{"formula": "tetragonal MgPtPd2", "sg": "No. 123", "xc": "HSE03", "remark": "doubtful", "⟨vF⟩ [10⁵ m/s]": 4.377}
{"formula": "tetragonal HfTaInAl", "sg": "No. 99", "xc": "MS2", "remark": "doubtful", "⟨vF⟩ [10⁵ m/s]": 4.233}
{"formula": "orthorhombic IrRu", "sg": "No. 59", "xc": "AM05", "remark": "doubtful", "⟨vF⟩ [10⁵ m/s]": 5.970}
{"formula": "NiAs-type NiS", "xc": "HSEsol", "remark": "doubtful", "⟨vF⟩ [10⁵ m/s]": 4.290}
{"formula": "1T-CoTe2", "xc": "HSE", "remark": "doubtful", "⟨vF⟩ [10⁵ m/s]": 8.168}
{"formula": "tetragonal Sr2Ca", "sg": "No. 139", "xc": "HSE", "⟨vF⟩ [10⁵ m/s]": 3.839}
{"formula": "tetragonal Ca2PtIn", "sg": "No. 123", "xc": "TPSS", "remark": "doubtful", "⟨vF⟩ [10⁵ m/s]": 6.376}
{"formula": "orthorhombic RhPtZnGa", "sg": "No. 47", "xc": "r2SCAN+D3(BJ)-ATM", "remark": "doubtful", "⟨vF⟩ [10⁵ m/s]": 6.049}
{"formula": "LaInSiSn", "sg": "Pmmm", "case": "on the lattice of LaInGaSn", "xc": "GGA-PBEsol", "remark": "doubtful", "⟨vF⟩ [10⁵ m/s]": 6.840}
{"formula": "tetragonal CuRh2Pt", "sg": "No. 139", "xc": "AM05", "⟨vF⟩ [10⁵ m/s]": 2.829}
{"formula": "IrPt3", "sg": "P4/mmm", "xc": "LDA", "⟨vF⟩ [10⁵ m/s]": 3.496}
{"formula": "tetragonal ZrCdGa2", "sg": "No. 123", "xc": "vdW-DF2", "remark": "doubtful", "⟨vF⟩ [10⁵ m/s]": 6.603}